Calculated properties

compound  space group  theory  theoretical energy gap [eV]
Ca3Hf5Zr2N10  C2/m  r2SCAN  0.00